HSE gives Al2NP (P3m1) (-2% biaxial strain in the (0001) plane) a computed bandgap energy of 0.0 eV.

GGA-PBEsol gives SnSi2 (I4/mmm) (-2.25% biaxial strain in the (110) plane) an average volume per atom of 18 Å³ per atom.